{"compound": "VSi2", "space_group": "P6222", "system": "Br trapped at a vacancy of V", "method": "DFT (r2SCAN)", "remark": "not checked against measurements; the lowest interstitial has a host atom off its site, which may take a high barrier to reach; in the undisturbed crystal it would dissolve less, bind to vacancies much more strongly and perhaps move faster", "log₁₀ cv for 50% Br trapping at 100 °C (cv in vacancies per host atom)": -53.7, "log₁₀ cv for 50% Br trapping at 400 °C (cv in vacancies per host atom)": -30.0, "log₁₀ cv for 50% Br trapping at 800 °C (cv in vacancies per host atom)": -19.0}
{"compound": "rhodium aluminide", "space_group": "Pm-3m", "system": "bromine trapped by the aluminum vacancy", "method": "PBEsol on rescaled r2SCAN geometries", "remark": "not checked against measurements; the small cell strains the interstitial, raising its energy", "log₁₀ cv for 50% Br trapping at 100 °C (cv in vacancies per host atom)": -80.9, "log₁₀ cv for 50% Br trapping at 400 °C (cv in vacancies per host atom)": -44.8, "log₁₀ cv for 50% Br trapping at 800 °C (cv in vacancies per host atom)": -28.1}
{"compound": "molybdenum mononitride", "space_group": "Pnma", "system": "bromine trapped by the molybdenum vacancy", "method": "PBEsol on rescaled r2SCAN geometries", "remark": "not checked against measurements; the small cell strains the interstitial, raising its energy; the small cell strains the trapped impurity, raising its energy", "log₁₀ cv for 50% Br trapping at 100 °C (cv in vacancies per host atom)": -35.6, "log₁₀ cv for 50% Br trapping at 400 °C (cv in vacancies per host atom)": -19.9, "log₁₀ cv for 50% Br trapping at 800 °C (cv in vacancies per host atom)": -12.6}
{"compound": "WC", "space_group": "P-6m2", "system": "Br trapped at a vacancy of C", "method": "RPBE on rescaled r2SCAN geometries", "remark": "not checked against measurements; the small cell strains the interstitial, raising its energy", "log₁₀ cv for 50% Br trapping at 100 °C (cv in vacancies per host atom)": -94.7, "log₁₀ cv for 50% Br trapping at 400 °C (cv in vacancies per host atom)": -52.2, "log₁₀ cv for 50% Br trapping at 800 °C (cv in vacancies per host atom)": -32.5}
{"compound": "zirconium mononitride", "space_group": "Fm-3m", "system": "bromine trapped by the zirconium vacancy", "method": "DFT (r2SCAN)", "remark": "not checked against measurements; the small cell strains the interstitial, raising its energy", "log₁₀ cv for 50% Br trapping at 100 °C (cv in vacancies per host atom)": -61.9, "log₁₀ cv for 50% Br trapping at 400 °C (cv in vacancies per host atom)": -34.6, "log₁₀ cv for 50% Br trapping at 800 °C (cv in vacancies per host atom)": -21.9}